Computed values

1. NiAsO3 [R3], start: HSE06: spin-polarised G0W0 from HSE06 (with r2SCAN+U's spin-orbit coupling added) HSE06+G0W0 band gap with spin-orbit coupling 4.01 eV, conduction-band-edge exchange splitting ΔEex (G₀W₀/HSE06 + SOC) 0.00 eV, HSE06+G0W0+SOC energy of the lowest empty d level relative to the conduction band minimum 0.53 eV